Calculated properties

| crystal | space group | theory | largest on-site spin moment (sphere-integrated) [Bohr magnetons] | energy difference E_non-AM − EAM between the most stable non-altermagnetic and altermagnetic orders [meV per magnetic atom] |
|---|---|---|---|---|
| KRhUSe3 (potassium rhodium uranium selenide) | Cmcm | r2SCAN+rVV10 | 1.63 | -14 |
| Co2CrS4 (cobalt chromium sulfide) | Imma | r²SCAN | 2.64 | -11 |